First-principles data

amorphous InGaZnO4 (cooled at 270 K/ps), Zn atom (neighbours O at 1.95, 2.01, 2.04 and 2.47 Å; H at 1.70 Å; nearest metal Zn at 3.01 Å; 1.7 Å from the defect) at an O vacancy holding one H (charge +1; as H on metal; the missing O was bonded to 2 In and 2 Zn; nearest metals Zn at 1.7 Å, Zn at 2.0 Å, In at 2.1 Å, In at 3.0 Å and In at 3.5 Å) | r²SCAN ΔSCF (remark: not checked against measurements; a learned potential made the glass; without the cell's charged background, about 0.2 eV higher per unit of positive charge) | XPS chemical shift ΔE_b of the Zn 2p level relative to its mean in the defect-free film 0.54 eV